DFT results

Si5O(PO4)6 (silicon oxide phosphate) (R-3, rhombohedral), manganese replacing silicon (Mn_Si), 6c site at fractional coordinates (0, 0, 0.43), growth optimized for forming this defect; r2SCAN with HSE06 band edges (remark: further charges may be stable); formation energy at the VBM for charge state +1: 0.90 eV
MgSO4·H2O (C2/c), Cu on Mg's site, in the growth that favours it most; r2SCAN with HSE06 band edges; formation energy at the VBM for charge state +1: -1.10 eV; formation energy at the VBM for charge state 0: 0.08 eV